Simulation summary

Within vdW-DF2, Pd5Re3 (Cmmm) is found to have a DOS near EF (about ±0.4 eV) of 1.147 states/eV per atom. Within SCAN+rVV10, CdFe3N4 (Pc) is found to have a DOS near EF (about ±0.4 eV) of 0.575 states/eV per atom. La2NiPdPt8 (P6/mmm) (+1% biaxial strain in the (10-10) plane) was studied in HSE06, where its DOS near EF (about ±0.4 eV) equals 0.542 states/eV per atom. Hf3N7V4 (C2/m) was studied in PBEsol, where its DOS near EF (about ±0.4 eV) equals 0.377 states/eV per atom, its arithmetic mean of the Voigt and Reuss shear moduli equals 151.3 GPa, its Young's modulus E in the Hill approximation equals 381.9 GPa, its Poisson's ratio from the Hill-averaged bulk and shear moduli equals 0.262, its polycrystalline P-wave velocity equals 6.863 km s⁻¹ and its shear sound speed (polycrystalline) equals 3.897 km s⁻¹.